Crystal; Case; Theory; Remark; Result
reaction Ti(CH3C(CH3)O)* → Ti* + CH3C(CH3)O* on Si-terminated C54-TiSi2(111); -; harmonic transition-state theory on r²SCAN+rVV10//rev-vdW-DF2; "the same calculation in rev-vdW-DF2 missed its lab check on barriers; the barrier may be too low, as DFT didn't follow the whole path"; "log10 of the forward rate constant in s⁻¹ at 200 °C -4.5; log10 of the forward rate constant in s⁻¹ at 300 °C -1.6; log10 of the forward rate constant in s⁻¹ at 400 °C 0.5; common logarithm of the rate constant of the back reaction in s⁻¹ per site, at 300 °C and unit coverages 6.0"
hexafluoroacetylacetone (enol) adsorbed on 4H-SiC(0001), with one H on each top Si atom; coverage 1.02 per nm², intact; ωB97M-V//r²SCAN+rVV10; not checked against measurements; adsorption energy (negative if bound) -0.51 eV